{"compound": "tetragonal HoZnBiO", "space_group": "P4/nmm, #129", "system": "temperature: 300", "method": "scattering in proportion to the density of states in r²SCAN with spin-orbit coupling", "Seebeck coefficient α (no doping, 300 K, 1/τ ∝ DOS) [μV/K]": 25}
{"compound": "tetragonal CaMgPb", "space_group": "P4/nmm, #129", "system": "temperature: 300", "method": "scattering in proportion to the density of states in PBE with spin-orbit coupling", "Seebeck coefficient α (no doping, 300 K, 1/τ ∝ DOS) [μV/K]": 8}
{"compound": "hexagonal Nb₂BeBP", "space_group": "P6̄m2, #187", "system": "temperature: 300", "method": "scattering in proportion to the density of states in r²SCAN with spin-orbit coupling", "Seebeck coefficient α (no doping, 300 K, 1/τ ∝ DOS) [μV/K]": 0}